DFT results

## CuGaSeS (space group Cc)
HSE06 results
cell volume per atom: 20.5 A^3/atom